Calculations on Nb2TiSrN5 (Cmcm) with r²SCAN+rVV10 yield a computed band gap of 0.00 eV.
Calculations on Al3Mn8LiB8 (P2/m) with r²SCAN yield a theoretical density of 5.25 g/cm³, an energy of cohesion of 4.74 eV/atom and a N(EF) of 0.37 per eV per atom.
With HSE06, we obtain for NiLu3Gd3Ca4Ba3Te12 (R3) a computed band gap of 0.43 eV.
With r²SCAN+rVV10, we obtain for SnPdCoHf (F-43m) a B0 of 160 GPa.
With r²SCAN+rVV10, we obtain for SnAl2ZnO6 (P-1) a total magnetic moment per atom of 0.00 μB per atom.
With r²SCAN, we obtain for InScBa3N4 (P-1) an atomic volume of 24.4 Å³/atom.
Calculations on BaWC2 (P1) with r²SCAN+rVV10 (remark: the magnetic order is undecided) yield a total magnetic moment per atom of 0.04 μB per atom.
With r²SCAN+rVV10, we obtain for MoGa2Se6 (P1) a formation energy per atom of -0.58 eV/atom.
With AFQMC on cohesion (against r²SCAN), we obtain for Hg2Li4O3 (C2/m) a ΔE_coh (AFQMC − DFT) of 0.01 eV/atom.
With r²SCAN, we obtain for Sr2La2O5 (P21/m) a theoretical density of 5.83 g/cm³, a ΔE vs. competing phases of 38 meV/atom and an energy of cohesion of 6.18 eV/atom.
Calculations on Tc2Ta2Cu3LaO12 (Pn-3) with r²SCAN+U yield a computed band gap of 0.26 eV.
With HSE06, we obtain for W2N3 (Cm) a computed band gap of 0.00 eV.